At the LDA level, the (100) face of CuNiCo (P4/nmm) (3.7 Å thick layer) shows a net magnetic moment μ of 0.79 μ_B/atom.
At the HSE06 level, the (112̄0) face of Co₂Fe (P3̄m1) (7.9 Å thick layer) shows a net magnetic moment μ of 2.29 μ_B/atom.
According to r²SCAN, the (101) surface of FeAuZn (P4/nmm) (11.3 Å film) has a net magnetic moment μ of 0.93 μ_B/atom.
According to PBEsol, the (110) face of Al₃PtFe₂ (P4/mmm) (8.2 Å thick layer) has a net magnetic moment μ of 0.37 μ_B/atom.